Simulation summary

| Formula | System | Method | Remark | Result |
|---|---|---|---|---|
| ε-TaN(101̄1) surface reaction Ta(CH₃)₃Cl₂(ad) + H(ad) → Ta(CH₃)₂Cl₂(ad) + CH₄(ad) (N termination) | - | harmonic transition-state theory on r2SCAN+rVV10//rev-vdW-DF2 | the same calculation in rev-vdW-DF2 missed its lab check on barriers; a lower path, on which other bonds change too, may exist; a much lower path may exist | log10 of the forward rate constant in s⁻¹ (200 °C, per site at unit coverages) -6.2; log10 of the forward rate constant in s⁻¹ (300 °C, per site at unit coverages) -2.9; log10 of the forward rate constant in s⁻¹ (400 °C, per site at unit coverages) -0.5; log10 of the backward rate constant in s⁻¹ (300 °C, per site at unit coverages) -5.9 |
| the reaction Mo(CO)6* → Mo(CO)5* + CO* on Mo(110) precovered with 11.4 O per nm² | 1.75 nm² cell | harmonic transition-state theory on optB88-vdW//rev-vdW-DF2 | the same calculation in rev-vdW-DF2 missed its lab check on clean surfaces' barriers; the layer rearranges into a higher form than its reference, and a lower one may exist; the layer has a lower arrangement that the search missed; may be too fast, as any rise to the separated fragments isn't counted | log10 of the forward rate constant in s⁻¹ (200 °C) 6.9; log10 of the forward rate constant in s⁻¹ (300 °C) 7.9; log10 of the forward rate constant in s⁻¹ (400 °C) 8.6 |